Calculated properties

The metal atom (of those within 4 Å) whose 1s level changes most at an O vacancy (charge +2) in amorphous In-Ga-Zn-O (In:Ga:Zn = 1:2:1) was studied in HSE06 on r2SCAN geometries (remark: such values missed their lab check; a learned potential made the glass; some sites include a lasting rearrangement of the glass), where its maximum absolute ⁷¹Ga quadrupolar coupling constant C_Q among 7 sites where that atom is Ga equals 53.1 MHz and its site-to-site variation (1σ) in the magnitude of the ⁷¹Ga nuclear quadrupole coupling constant C_Q among 7 gallium sites equals 15.8 MHz. Within DFT (r2SCAN), a metal with a share of the trapped electrons at an O vacancy holding one H (charge -1; with two electrons trapped on metals) in amorphous In-Ga-Zn-O (In:Ga:Zn = 3:1:1) (remark: such values missed their lab check; a learned potential made the glass; most sites may ionize in a larger cell; some sites include a lasting rearrangement of the glass; most sites are probably less stable than at charge +1) is found to have a mean absolute ⁷¹Ga NQCC (C_Q) across 5 sites where that atom is Ga of 22.6 MHz, a smallest magnitude of the ⁷¹Ga quadrupole coupling constant C_Q over 5 sites where the metal is Ga of 16.6 MHz, a maximum absolute ⁷¹Ga quadrupolar coupling constant C_Q among 5 sites where that atom is Ga of 35.6 MHz and a site-to-site variation (1σ) in the magnitude of the ⁷¹Ga nuclear quadrupole coupling constant C_Q among 5 gallium sites of 7.8 MHz. Within LAK on r2SCAN geometries, the metal atom (of those within 4 Å) whose 1s level changes most at an O vacancy (charge +2) in a-In-Ga-O (cation ratio In:Ga = 3:1) (remark: such values missed their lab check; a learned potential made the glass; some sites include a lasting rearrangement of the glass) is found to have a mean absolute ⁷¹Ga NQCC (C_Q) across 4 sites where that atom is Ga of 22.2 MHz, a smallest magnitude of the ⁷¹Ga quadrupole coupling constant C_Q over 4 sites where the metal is Ga of 10.4 MHz, a maximum absolute ⁷¹Ga quadrupolar coupling constant C_Q among 4 sites where that atom is Ga of 30.7 MHz and a site-to-site variation (1σ) in the magnitude of the ⁷¹Ga nuclear quadrupole coupling constant C_Q among 4 gallium sites of 9.4 MHz. Within DFT (r2SCAN), a metal with a share of the trapped electrons at interstitial H (charge -1; with two electrons trapped on metals) in a-Ga-Zn-O (cation ratio Ga:Zn = 2:1) (remark: such values missed their lab check; a learned potential made the glass; most sites include a lasting rearrangement of the glass; most sites are probably less stable than at charge +1) is found to have a mean absolute ⁷¹Ga NQCC (C_Q) across 7 sites where that atom is Ga of 27.3 MHz, a smallest magnitude of the ⁷¹Ga quadrupole coupling constant C_Q over 7 sites where the metal is Ga of 20.9 MHz, a maximum absolute ⁷¹Ga quadrupolar coupling constant C_Q among 7 sites where that atom is Ga of 34.1 MHz and a site-to-site variation (1σ) in the magnitude of the ⁷¹Ga nuclear quadrupole coupling constant C_Q among 7 gallium sites of 4.4 MHz. The metal atom (of those within 4 Å) whose 1s level changes most at interstitial H (charge +1) in a-In-Ga-O (cation ratio In:Ga = 1:1) was studied in LAK on r2SCAN geometries (remark: such values missed their lab check; a learned potential made the glass; some sites include a lasting rearrangement of the glass), where its mean absolute ⁷¹Ga NQCC (C_Q) across 6 sites where that atom is Ga equals 16.9 MHz, its smallest magnitude of the ⁷¹Ga quadrupole coupling constant C_Q over 6 sites where the metal is Ga equals 7.1 MHz, its maximum absolute ⁷¹Ga quadrupolar coupling constant C_Q among 6 sites where that atom is Ga equals 30.0 MHz and its site-to-site variation (1σ) in the magnitude of the ⁷¹Ga nuclear quadrupole coupling constant C_Q among 6 gallium sites equals 8.9 MHz. Within HSE06 on r2SCAN geometries, a metal with a share of the trapped electrons at an O vacancy holding one H (charge -1; with two electrons trapped on metals) in a-In-Ga-O (cation ratio In:Ga = 1:5) (remark: such values missed their lab check; a learned potential made the glass; some sites include a lasting rearrangement of the glass; most sites are probably less stable than at charge +1) is found to have a mean absolute ⁷¹Ga NQCC (C_Q) across 7 sites where that atom is Ga of 19.2 MHz, a smallest magnitude of the ⁷¹Ga quadrupole coupling constant C_Q over 7 sites where the metal is Ga of 6.4 MHz, a maximum absolute ⁷¹Ga quadrupolar coupling constant C_Q among 7 sites where that atom is Ga of 26.4 MHz and a site-to-site variation (1σ) in the magnitude of the ⁷¹Ga nuclear quadrupole coupling constant C_Q among 7 gallium sites of 6.6 MHz. The nearest metal to an H on metal at an O vacancy holding two H (charge 0) in amorphous InGaZnO4 generated with a cooling rate of 3 K/ps was studied in HSE06 on r2SCAN geometries (remark: such values missed their lab check; a learned potential made the glass; some sites include a lasting rearrangement of the glass), where its mean absolute ⁷¹Ga NQCC (C_Q) across 5 sites where that atom is Ga equals 21.4 MHz, its smallest magnitude of the ⁷¹Ga quadrupole coupling constant C_Q over 5 sites where the metal is Ga equals 13.1 MHz, its maximum absolute ⁷¹Ga quadrupolar coupling constant C_Q among 5 sites where that atom is Ga equals 33.7 MHz and its site-to-site variation (1σ) in the magnitude of the ⁷¹Ga nuclear quadrupole coupling constant C_Q among 5 gallium sites equals 8.4 MHz. The nearest metal to an H on metal at an O vacancy holding one H (charge +1) in am-Ga2O3 was studied in DFT (r2SCAN) (remark: such values missed their lab check; a learned potential made the glass; some sites include a lasting rearrangement of the glass), where its mean absolute ⁷¹Ga NQCC (C_Q) across 12 sites where that atom is Ga equals 19.7 MHz, its smallest magnitude of the ⁷¹Ga quadrupole coupling constant C_Q over 12 sites where the metal is Ga equals 6.6 MHz, its maximum absolute ⁷¹Ga quadrupolar coupling constant C_Q among 12 sites where that atom is Ga equals 30.6 MHz, its site-to-site variation (1σ) in the magnitude of the ⁷¹Ga nuclear quadrupole coupling constant C_Q among 12 gallium sites equals 7.2 MHz, its size of the quadrupole coupling C_Q of ⁷¹Ga (mean over the 5 sites where it's bonded to 3 O and 1 H) equals 21.2 MHz and its size of the quadrupole coupling C_Q of ⁷¹Ga (mean over the 7 sites where it's bonded to 4 O and 1 H) equals 18.7 MHz. The metal atom (of those within 4 Å) whose 1s level changes most at an O vacancy (charge +2) in amorphous In-Ga-Zn-O (In:Ga:Zn = 1:3:2) was studied in LAK on r2SCAN geometries (remark: such values missed their lab check; a learned potential made the glass; some sites include a lasting rearrangement of the glass), where its mean absolute ⁷¹Ga NQCC (C_Q) across 7 sites where that atom is Ga equals 36.2 MHz, its smallest magnitude of the ⁷¹Ga quadrupole coupling constant C_Q over 7 sites where the metal is Ga equals 18.7 MHz, its maximum absolute ⁷¹Ga quadrupolar coupling constant C_Q among 7 sites where that atom is Ga equals 63.5 MHz and its site-to-site variation (1σ) in the magnitude of the ⁷¹Ga nuclear quadrupole coupling constant C_Q among 7 gallium sites equals 17.1 MHz.